DFT results

Pb3SnTe4 (No. 12) was studied in MS2, where its theoretical direct band gap equals 0.547 eV.

Measurements on unstrained SiC (3C, F-43m) find a smallest direct gap of 6.0 eV (298 K). Within GGA-PBEsol, silicon carbide (No. 156) (uniaxially strained by -1% along [1-100]) is found to have a theoretical direct band gap of 2.717 eV.

KLiCrO4 (I-4) was studied in MGGAC, where its theoretical direct band gap equals 3.544 eV.

ordered BaZr0.75Ti0.25O3 (No. 123) (2 GPa) was studied in GGA-PBEsol, where its theoretical direct band gap equals 2.027 eV.

Within HSE06, La2YCu3O6 (No. 12) is found to have a theoretical direct band gap of 3.955 eV.

ordered Hf0.75Ti0.25O2 (No. 47) (1.5 GPa) was studied in HSE06, where its theoretical direct band gap equals 3.184 eV.

InAlAs2 (P3m1) (on the lattice of GaAlAs2) was studied in GW (G0W0@r2SCAN), where its theoretical direct band gap equals 1.636 eV.

CH4P2Te (P21212) (at 0.5 GPa) was studied in r2SCAN+D3(BJ), where its theoretical direct band gap equals 0.937 eV.